DFT results

Q: What does RPBE give for an atomically thin sheet of Al3BN4 (remark: doubtful: it includes the strain energy of another functional's geometry)?
A: The energy of mixing from BN and AlN as such sheets is 207.2 meV/atom.